First-principles data

[HSE06] hexagonal lanthanum(III) oxide, Cu-for-La substitution, charge -1, spin 1/2, about Cs symmetry, nucleus: Cu with 4 O at 1.93 to 2.12 Å and 2 La at 3.20 Å, part of the defect and with the most spin: net spin on the atom (in its Voronoi cell) = 0.672 electrons, net s spin on the atom (in its PAW sphere) = 0.004 electrons, net p spin on the atom (in its PAW sphere) = -0.004 electrons, net d spin on the atom (in its PAW sphere) = 0.694 electrons
[r²SCAN] a-In–Ga–Zn–O with cation ratio In:Ga:Zn = 3:2:1, In atom (bonded to 6 O; 3.61 Å from the defect) at an O vacancy (charge +2; the missing O was bonded to 1 In, 1 Ga and 2 Zn; nearest metals Ga at 2.3 Å, Zn at 2.3 Å, Zn at 2.5 Å, In at 2.6 Å and Zn at 3.1 Å) (remark: such values missed their lab check, which had only other elements; a learned potential made the glass): quadrupole coupling C_Q of ¹¹⁵In = -193 MHz, field-gradient asymmetry η = 0.71
[LAK on r2SCAN geometries] amorphous InGaZnO4 quenched at 270 K/ps, O atom (neighbours Ga at 1.84 Å (which has 4 O), Ga at 1.91 Å (4 O), Zn at 2.00 Å (4 O); 3.77 Å from the defect) at an O vacancy holding one H (charge 0; as H on metal; the missing O was bonded to 1 In, 1 Ga and 1 Zn; nearest metals Ga at 1.3 Å, Zn at 2.2 Å, In at 2.3 Å, In at 3.1 Å and Ga at 3.5 Å) (remark: a learned potential made the glass; it may ionize in a larger cell; this form is never the stable one in HSE06): net s spin on the atom (in its PAW sphere) = 0.005 electrons, net p spin on the atom (in its PAW sphere) = 0.032 electrons
[HSE06 on r2SCAN geometries] In-Zn-O in the amorphous phase (In:Zn at. ratio 1:2), O atom (bonded to 2 In and 2 Zn; 3.20 Å from the defect) at interstitial H (charge -1; as a hydroxyl; nearest metals Zn at 2.4 Å, In at 2.5 Å, Zn at 2.6 Å, In at 2.7 Å and Zn at 2.7 Å) (remark: such values missed their lab check; a learned potential made the glass; it may ionize in a larger cell; metals trap two of the electrons, and in HSE06 such forms are almost never as stable as charge +1): quadrupole coupling C_Q of ¹⁷O = 2.55 MHz
[HSE06 on r2SCAN geometries] In-Ga-O in the amorphous phase (In:Ga at. ratio 1:2), O atom (bonded to 1 In and 2 Ga; 2.78 Å from the defect) at interstitial H (charge +1; as a hydroxyl; nearest metals Ga at 2.4 Å, Ga at 2.5 Å, In at 2.5 Å, Ga at 2.6 Å and In at 2.8 Å) (remark: such values missed their lab check; a learned potential made the glass): quadrupole coupling C_Q of ¹⁷O = 6.09 MHz
[HSE06] tungstic oxide (#14), Zn-for-W substitution (remark: this charge state isn't settled): distance from the Zn atom to its nearest neighbour, O (charge +2) = 1.84 Å, displacement of the Zn atom from the lattice site (charge +2) = 0.93 Å, distance from the Zn atom to its nearest neighbour, O (charge +1) = 1.85 Å, displacement of the Zn atom from the lattice site (charge +1) = 0.78 Å, distance from the Zn atom to its nearest neighbour, O (charge 0) = 1.85 Å, displacement of the Zn atom from the lattice site (charge 0) = 0.67 Å
[PBEsol ΔSCF on r2SCAN+rVV10 geometries] bare, unpassivated (001) surface of the monoclinic polymorph of HfO2, surface Hf atom (bonded to 6 O, and to F of the adsorbate; 1.2 Å below the adsorbate-free surface's top heavy atom) beside intact adsorbed hexafluorobutadiene, coverage 0.95 per nm² (remark: its lab check passed, but had no case like this; the surface is metastable, as it has a lower form; its calibration, in a metal, may not carry over; at best metastable, as a reacted form is lower; a bond of the surface opens; less sure for a transition metal in a compound): core-level Hf 4f7/2 binding energy (from the vacuum level of the adsorbate-free surface, calibrated to one measured line) = 22.01 eV
[HSE06] V_O near the Al2O3/InP(001) interface (In-terminated InP), 0.1 Å into the amorphous Al2O3 from interface 1, the upper cation-terminated (001) face of InP against Al2O3, total charge +2, reaction: H in the O vacancy + H on a nearby anion → the vacancy + H2 (remark: one path at one site in one model; not checked against measurements): reverse barrier = 0.82 eV